{"compound": "tetragonal RuScLa", "space_group": "P4/nmm", "method": "DFT (PBEsol)", "formation energy [eV per atom]": -0.32}
{"compound": "rhombohedral In2Al3As4Bi", "space_group": "R3m", "method": "PET-OMAD-S (machine-learned potential)", "formation energy [eV per atom]": -0.21}
{"compound": "TaNbCuNi", "space_group": "P4mm", "method": "r2SCAN meta-GGA", "formation energy [eV per atom]": -0.04}
{"compound": "tetragonal InIrY2", "space_group": "P4/mmm", "method": "r2SCAN meta-GGA", "formation energy [eV per atom]": -0.77}
{"compound": "orthorhombic Zn2LiNaK2Se4", "space_group": "C222", "method": "vdW-DF2", "formation energy [eV per atom]": -1.09}
{"compound": "monoclinic CaMg2I6", "space_group": "C2/m", "method": "DFT-LDA", "formation energy [eV per atom]": -1.60}
{"compound": "tetragonal ZnPdLaGe2", "space_group": "I-4m2", "method": "r2SCAN+SOC", "formation energy [eV per atom]": -0.77}
{"compound": "triclinic ordered Lu2Se2.5S0.5", "space_group": "P-1", "method": "r2SCAN meta-GGA", "formation energy [eV per atom]": -2.11}